Q: What does r2SCAN+rVV10 give for the etch step (*Ge)GeF3 + F2(g) → *GeF + GeF4(g) (F2 breaking the last Ge-Ge back bond; once the site has reacted with 2 F2) on (100) germanium with a 2×1 dimer reconstruction and every dimer atom singly F-terminated (simulation cell of 1.28 nm²) (remark: may include the relief of strain in an etched pit)?
A: The zero-point contribution to ΔE$_{rxn}$ from separated reactants to separated products is 0.04 eV.

Q: What does r2SCAN+rVV10 give for the reaction Si-N + CH3OH → Si-OCH3 + H-N of one molecule with one Si-N bond in amorphous SiOCN with 11% H (modelled as Si40O40N18C10H14) (at one 1.72 Å bond picked for a low transition state, with the attacked Si bonded to 1 O and 3 N, and the leaving N to 1 H and 2 Si at angles of 116° and 116° to the bond) (remark: this method missed its lab check on reaction energies; the glass is a bond-switching model; the attacked bond doesn't fully break)?
A: The ΔE$_{rxn}$ (vs. free molecule + empty glass, negative = favourable) is -0.70 eV.

Task: estimate the optB86b-vdW on r2SCAN geometries result for cadmium diffusion by exchange with a vacancy in ScAl intermetallic (Pm$\bar{3}$m) (substituting for Al, as a complex with a vacant Al site) (remark: not checked against measurements; the whole cell distorts, so it may depend on the cell's size; an upper bound; activation energies built on it missed their lab check).
Answer: barrier to long-range 3D migration 2.52 eV and energy of the highest solute–vacancy exchange transition state above the lowest-energy solute–vacancy pair 2.30 eV

Task: estimate the rev-vdW-DF2 result for the band of the bend of OH bonded to Ge (the higher in wavenumber of 2 such; one mode per cell) at the reacting site after the step Ge-O-H* + Hf(NMe2)4 → Ge-O-Hf(NMe2)3* + HNMe2 (earlier: GeCl4 binds at O-H and loses Cl as HCl, then H2O replaces the grafted group's Cl with OH, releasing HCl (three times)) on α-cristobalite SiO$_2$(101) surface with 4.9 single silanol groups per nm² (in-plane cell area of 1.6 nm²) (remark: not checked against measurements; the product may have lower forms).
Answer: IR intensity per cell with the field normal to the surface 5.7 km/mol

Task: estimate the rev-vdW-DF2 result for interstitial O in the Pd(111) subsurface (10.1 O/nm² adlayer (6 per cell), weakest-bound atom placed in its most stable position 2.15 to 4.3 Å beneath the surface, all others adsorbed).
Answer: height of O relative to the top atomic plane of the clean surface -3.70 angstrom, shortest O–Pd distance 1.95 angstrom, d(O–O) to the nearest other atom of the adlayer 5.38 angstrom and partial charge on O from Bader analysis -0.70 e

Q: What does r2SCAN+rVV10 give for the reaction Sn(acnac)* + 3 F* → Sn vacancy + SnF3(acnac)(g) (acnac = 4-iminopent-2-en-2-olate) at a top Sn atom (originally bonded to 6 F) on SnF$_4$(001) slab (surface area of 1.65 nm² per cell) (remark: not checked against measurements)?
A: The etch product desorption energy is 4.65 eV.

Task: estimate the r2SCAN+rVV10//rev-vdW-DF2 result for the reaction Ir(C2H4)2(acac)* → Ir(CH3C(O)CC(CH3)O)(C2H4)2* + H* on Ir(111) precovered with 11.2 Al per nm² (1.61 nm² cell, acac: acetylacetonate) (remark: the same calculation in rev-vdW-DF2 missed its lab check on clean surfaces' barriers; the barrier may be too high, as the path starts above the reactants' lowest state; the surface itself rearranges; the search may have missed a lower arrangement of the layer; the clean surface's value is doubtful; it binds differently on the clean surface).
Answer: change in transition-state energy from the clean surface, with both energies relative to the gas 0.14 eV

Q: What does RPBE//r2SCAN+rVV10 give for the reaction Ga-N-H* + BCl3 → Ga-N-BCl2* + HCl (next cycle's ligand exchange; following N-H* + GaMe3 → N-GaMe2* + CH4 and then N-GaMe2* + NH3 → N-GaMe(NH2)* + CH4 and then N-GaMe(NH2)* + NH3 → N-Ga(NH2)2* + CH4; the grafted Ga is bonded to one N and one NH2 of the surface) on (0001)-oriented beta-Si$_3$N$_4$ with surface concentrations of 6.0 NH$_2$/nm2 and 6.0 NH/nm2 (in-plane supercell area of 1.50 nm²) (remark: r2SCAN+rVV10 missed its lab check on barriers)?
A: The E$_{act}$ (adsorbed reactants → TS) is 0.90 eV, the relative energy of the TS (separated reactants = 0) is -0.37 eV, the E$_a$,rev (from adsorbed products) is 0.06 eV and the overall energy barrier including desorption (largest rise from any state to a subsequent one) is 0.90 eV.

Q: What does rev-vdW-DF2 give for H2O adsorbed on Si-terminated Mo3Si(110) precovered with 11.8 O per nm² (1.35 nm² cell) (remark: the surface itself rearranges; an adsorbed state may be short-lived; the layer has a lower arrangement that the search missed)?
A: The Bader charge on the adsorbate (net) is -0.02 e, the adsorption-induced work function change is -0.50 eV and the highest harmonic wavenumber of the adsorbate is 3612 cm^-1.

Q: What does DD-RSH-CAM give for an iron dopant on a zinc site in ordered Mg$_{0.5}$Zn$_{0.5}$Se (P$\bar{4}$m2) (ordered alloy)?
A: The closest iron–selenium distance, charge state +1 is 2.44 angstrom, the Δr(Fe) from the lattice site, q = +1 is 0.00 angstrom, the closest iron–selenium distance, charge state 0 is 2.53 angstrom and the Δr(Fe) from the lattice site, q = 0 is 0.00 angstrom.

Task: estimate the r2SCAN+rVV10 result for the band of the Mo-O stretch of O bonded to Mo (one mode per cell) at the reacting site before the step MoO2Cl* → MoO2* + Cl* (earlier: MoO2Cl2 dissociates at its bond to Cl) on bare anatase TiO2(101) (1.2 nm² cell) (remark: such values missed their lab check in r2SCAN+rVV10).
Answer: harmonic normal-mode frequency 1039 cm^-1

Q: What does r2SCAN+rVV10//rev-vdW-DF2 give for the reaction H2O* + O* → 2 OH* on Ni-terminated δ-Ni2Si(100) (axes b < a < c) precovered with 15.3 Si per nm² (in-plane cell area 1.05 nm²) (remark: not checked against measurements)?
A: The energy change of the surface reaction, each species adsorbed on its own is -0.26 eV.

Task: estimate the HSE06 on r2SCAN geometries result for a Ga atom (bonded to 5 O at 1.91 to 2.02 Å) in amorphous oxide with a metal composition of In:Ga:Zn = 10:1:1 (quenched, defect-free, sample ID 6) (remark: such values missed their lab check; a learned potential made the glass; the sign means little, as η is near 1).
Answer: quadrupole interaction constant C_Q of the ⁷¹Ga nucleus 19.5 MHz

Q: What does DLPNO-CCSD(T)/CBS//B3LYP-D4 plus ωB97M-V/SMD solvation give for the breaking of the silicon-silicon bond in SiH(SiH$_3$)F-SiH$_3$ (a molecular model of silicon) by the NH$_2$O⁻ ion in water (associative pathway, 3 additional explicit waters, etchant concentration 1 mol/L) (remark: this method missed its lab check; in ωB97M-V/SMD it lies below a neighboring minimum, so is no barrier from that side)?
A: The TS4 Gibbs energy ΔG referenced to the separate reactants at 25 °C (transfer of hydrogen) is 23.8 kJ mol⁻¹.

Task: estimate the LC-ωPBE-D3(BJ)/SMD//B3LYP-D4 result for the aqueous cleavage of the Si-O bond of SiF3-OSiH3 (a cluster model of SiO2) by water (6 further explicit waters, in pure water, associative path) (remark: this method missed its lab check; rough, as its top isn't a saddle).
Answer: Gibbs free energy of activation ΔG‡ at 25 °C for the greatest climb from the reactants or any previously reached minimum (whether or not on the path) 33.6 kJ mol⁻¹ and log10 of the Eyring rate constant per bond (s⁻¹) in pure water at 25 °C 6.9

Q: What does DFT (PBEsol) give for non-polar orthorhombic (Pbcn) HfO2 with Ca on 6.25% of the cation sites and Nb on 12.5% of the cation sites (stress-free, one quasi-random Hf26Nb4Ca2O64 cell) (remark: not checked against measurements)?
A: The energy relative to the polar orthorhombic Pca2_1 phase is 48.6 meV per formula unit.

Q: What does HSEsol give for a complex of a silicon dopant on an aluminum site and a magnesium dopant on an aluminum site in α-Al$_2$O$_3$ (R$\bar{3}$c) (charge-state-specific ground-state geometry) (remark: its two charges lie on unlike sites or axes; not checked against measurements)?
A: The transition level ε(+/0) measured from the VBM is 0.29 eV, the pressure derivative of the (+1/0) level position above the valence-band maximum is -10 meV/GPa and the linear pressure coefficient of E$_{CBM}$ − ε(+1/0) is 60 meV/GPa.

Q: What does PBEsol on rescaled r2SCAN geometries give for an extra C atom in amorphous W4N (mean over cells, without zero-point energy) (remark: not checked against measurements; a cell of the glass isn't fully settled; the settled glass's own saddles weren't calculated, which makes the barrier unsure; for H in metallic glasses such barriers are mostly above the measured ones; a learned potential made the glass)?
A: The E$_a$,perm per atom (diamond reference) is 1.54 eV.

Q: What does RPBE at r2SCAN's lattice give for Al on Y's site next to N on O's site in cubic Y2O3 (Ia-3) (charge +2, C1 symmetry, local vibrational mode: the highest of 5, mainly a stretch of O-N) (remark: its lab check passed, but had no case like this)?
A: The mode frequency (harmonic) is 925 cm^-1.

Q: What does DFT (r2SCAN) give for ZrN (zirconium nitride) (Fm$\bar{3}$m) (under uniaxial tension along [221], all other stress components relaxed)?
A: The minimum phonon frequency over q-points commensurate with a small supercell at a tensile strain of 22.5% (excluding acoustic modes at Γ, imaginary given as negative) is 0.57 THz.

Task: estimate the rev-vdW-DF2 result for CH3CH(CH2)CH3 adsorbed on Al-terminated θ-CuAl2(001) precovered with 8.2 N per nm² (1.46 nm² cell) (remark: the surface itself rearranges; the layer rearranges into a higher form than its reference, and a lower one may exist; the layer has a lower arrangement that the search missed; the search may have missed a lower arrangement of the layer; may include a further rebuilding of the surface).
Answer: minimum bond length from adsorbed-species carbon to surface aluminum 1.99 angstrom and maximum C-C bond length within the adsorbate 1.54 angstrom

Q: What does HSE06 ΔSCF on r2SCAN geometries give for a Ga atom (neighbours O at 1.91, 1.95, 1.97, 1.97, 1.99 and 2.32 Å; nearest metal Ga at 2.80 Å; 2.36 Å from the defect) at interstitial H (charge +1; as a hydroxyl; nearest metals Ga at 2.3 Å, Ga at 2.4 Å, Ga at 2.7 Å, Ga at 2.9 Å and Ga at 3.1 Å) in non-crystalline Ga-Zn oxide of metal composition Ga:Zn = 5:1 (remark: not checked against measurements; a learned potential made the glass; without the cell's charged background, about 0.2 eV higher per unit of positive charge)?
A: The ΔE$_B$(Ga 2p) with respect to the pristine-film Ga average is 0.06 eV.

Q: What does DFT (r2SCAN) give for an O atom (bonded to 3 In and 1 Zn at 1.93 to 2.48 Å) in amorphous In-Ga-Zn oxide (In:Ga:Zn = 4:1:1) (defect-free, quenched sample 7) (remark: such values missed their lab check; a learned potential made the glass)?
A: The C_Q(¹⁷O) is 3.28 MHz and the quadrupolar asymmetry is 0.43.

Task: estimate the HSE06 ΔSCF on r2SCAN+rVV10 geometries result for a C atom (bonded to 3 H and In; C-In 2.19 Å) of intact adsorbed InMe3 on F/a-HfO$_2$ at 6.7 F atoms nm⁻² (θ = 0.84 nm⁻²) (remark: its lab check passed, but had no case like this; one small patch, and a learned potential made the glass; the surface is metastable, as it has a lower form).
Answer: binding energy E$_b$ of the carbon 1s level with respect to the vacuum level of the surface without adsorbates (calibrated to one measured line) 289.23 eV